DFT results

Be$_{4}$O$_{3}$S (space group Amm2) by MACE-MPA-0 (machine-learned potential) -> compression modulus 152 GPa
BaYPt2 (space group Amm2) by PET-MAD-S 1.6 (machine-learned potential) -> compression modulus 38 GPa
Na2AcYTe3S (space group Pm) by DFT (PBEsol) -> compression modulus 25 GPa
Be2Zn2Te3Se (space group Pm) by DFT (PBEsol) -> compression modulus 58 GPa
Hg$_{5}$SSe$_{3}$Te (space group Imm2) by DFT (PBEsol) -> compression modulus 51 GPa
BaPbSe2 (space group R-3m) by PET-MAD-S 1.6 (machine-learned potential) -> compression modulus 44 GPa
BiCa$_{2}$Rb$_{2}$Sb (space group P4mm) by SevenNet-0 (machine-learned potential) (remark: doubtful: it relaxed to a cell whose proportions differ from the given one's by over 8%) -> compression modulus 17 GPa
MoN$_{6}$Ti$_{5}$ (space group P$\bar{3}$m1) by SevenNet-l3i5 (machine-learned potential) -> compression modulus 284 GPa
ZrSrO₂S (space group P4mm, No. 99) by PET-OMAD-S (machine-learned potential) -> compression modulus 92 GPa
PtSrTa (space group P4/nmm) by HSE06 hybrid DFT -> compression modulus 73 GPa
RbInS2 (space group I4/mcm) by PET-OMAD-S (machine-learned potential) -> compression modulus 24 GPa
Sc4AsSbBi2 (space group P2/m) by PET-MAD-S 1.6 (machine-learned potential) -> compression modulus 64 GPa
AlGa$_{2}$La$_{3}$Y$_{3}$Zn$_{3}$ (space group Imm2) by MACE-MPA-0 (machine-learned potential) -> compression modulus 54 GPa
CdGaSe$_{2}$Te$_{2}$Tl (space group C2) by MACE-MPA-0 (machine-learned potential) -> compression modulus 24 GPa
Cs3K3TeS2Se3 (space group R3) by DFT (PBEsol) -> compression modulus 15 GPa
Mg$_{2}$Pd$_{3}$Sn$_{2}$ (space group R3m) by PET-OMAD-S (machine-learned potential) -> compression modulus 97 GPa
BeCd$_{2}$S$_{2}$Te (space group I$\bar{4}$m2) by DFT (PBEsol) -> compression modulus 61 GPa
AlHf$_{4}$Ni (space group I422) by r2SCAN meta-GGA -> compression modulus 125 GPa
Cd$_{2}$Mg$_{2}$SeTe$_{3}$ (space group Amm2) by DFT (PBEsol) -> compression modulus 40 GPa
AsCa$_{2}$Ge$_{2}$PRu$_{4}$ (space group Amm2) by PET-MAD-S 1.6 (machine-learned potential) -> compression modulus 98 GPa
AsLuSSe$_{3}$ (space group P1) by DFT (PBEsol) -> compression modulus 38 GPa
NaRhS2 (space group R-3m) by DFT-LDA -> compression modulus 78 GPa
ordered Mg$_{0.75}$Cd$_{0.25}$O (space group R$\bar{3}$m) by DFT (PBEsol) -> compression modulus 152 GPa
NiTeZn (space group F$\bar{4}$3m) by DFT (PBEsol) -> compression modulus 105 GPa